According to r²SCAN, Pt3Pb2S2 (platinum lead sulfide) (R-3m) has a D_calc of 11.54 g/cm^3, a decomposition energy ΔEd (compound minus competing phases) of 54 meV/atom and a density of states at the Fermi level of 0.10 per eV per atom.

At the r²SCAN level, AgAuBe4 (Pmn21) (no spin) shows a D_calc of 8.34 g/cm^3, a crystal binding energy relative to isolated atoms of 3.50 eV/atom and a density of states at the Fermi level of 0.275 per eV per atom.

At the r²SCAN level, Ta2MoTcNi2B4 (Pmm2) shows a D_calc of 11.36 g/cm^3, a decomposition energy ΔEd (compound minus competing phases) of -26 meV/atom, a crystal binding energy relative to isolated atoms of 6.83 eV/atom and a density of states at the Fermi level of 0.39 per eV per atom.

According to GGA-PBEsol, CaHf3S6 (calcium hafnium sulfide) (C2/m) has a D_calc of 5.86 g/cm^3, a decomposition energy ΔEd (compound minus competing phases) of -5 meV/atom and a density of states at the Fermi level of 0.32 per eV per atom.

According to r²SCAN, 1T-CrTe2 (P-3m1) has a D_calc of 6.34 g/cm^3, a decomposition energy ΔEd (compound minus competing phases) of 23 meV/atom, a crystal binding energy relative to isolated atoms of 3.03 eV/atom and a density of states at the Fermi level of 0.44 per eV per atom.

According to r²SCAN, NiAlO2 (nickel aluminum oxide) (C2/m) has a D_calc of 5.00 g/cm^3, a decomposition energy ΔEd (compound minus competing phases) of 131 meV/atom and a crystal binding energy relative to isolated atoms of 5.72 eV/atom.

At the GGA-PBEsol level, Sc3ZrN3 (scandium zirconium nitride) (Cm) shows a D_calc of 4.86 g/cm^3, a decomposition energy ΔEd (compound minus competing phases) of 32 meV/atom and a density of states at the Fermi level of 0.39 per eV per atom.

According to r²SCAN+rVV10, ordered Mg0.375Cd0.625Sb (P1) has a D_calc of 5.84 g/cm^3, a decomposition energy ΔEd (compound minus competing phases) of 23 meV/atom and a crystal binding energy relative to isolated atoms of 2.34 eV/atom.